Simulation summary

Calculations on PbTi2HfO6 (R32) with DFT-PBE yield a total magnetic moment per atom of 0.17 μ_B/atom.